The Hg_Si defect in beta-trisilicon tetranitride (charge -3, spin 1/2, about Cs symmetry, nucleus: N with 3 Si at 1.72 to 1.77 Å, 3.09 Å from the atom with the most spin, mean of 2 alike) was studied in HSE06 (remark: this charge is never the stable one), where its principal ¹⁴N hyperfine value (smallest in size) equals 1.77 MHz, its principal ¹⁴N hyperfine value (middle in size) equals 1.84 MHz, its principal ¹⁴N hyperfine value (largest in size) equals 4.43 MHz and its core-polarization part of the isotropic ¹⁴N hyperfine coupling equals -0.71 MHz.
Within HSE06, Mg on Al's site next to S on N's site in wurtzite AlN (P63mc) (charge +1, spin 1/2, about Cs symmetry, nucleus: N with 3 Al at 1.90 to 1.96 Å and 1 Mg at 2.12 Å, with the most spin) is found to have a principal ¹⁴N hyperfine value (smallest in size) of -14.9 MHz, a principal ¹⁴N hyperfine value (middle in size) of -15.0 MHz, a principal ¹⁴N hyperfine value (largest in size) of 84.1 MHz and a core-polarization part of the isotropic ¹⁴N hyperfine coupling of -32.9 MHz.
Ga_i–B_Ga in gallium(III) nitride (charge 0, spin 1/2, about Cs symmetry, nucleus: N with 1 B at 1.32 Å and 2 Ga at 1.88 Å, with the most spin) was studied in HSE06, where its principal ¹⁴N hyperfine value (smallest in size) equals -2.19 MHz, its principal ¹⁴N hyperfine value (middle in size) equals -2.45 MHz, its principal ¹⁴N hyperfine value (largest in size) equals 50.2 MHz and its core-polarization part of the isotropic ¹⁴N hyperfine coupling equals -17.6 MHz.
Within HSE06, Mg on B's site next to interstitial H in h-BN (P63/mmc) (at the measured lattice, charge +1, spin 1/2, about C1 symmetry, nucleus: N with 3 B at 1.44 to 1.46 Å, 2.42 Å from the atom with the most spin) is found to have a principal ¹⁴N hyperfine value (smallest in size) of 4.38 MHz, a principal ¹⁴N hyperfine value (middle in size) of 4.63 MHz, a principal ¹⁴N hyperfine value (largest in size) of 12.8 MHz and a core-polarization part of the isotropic ¹⁴N hyperfine coupling of -2.58 MHz.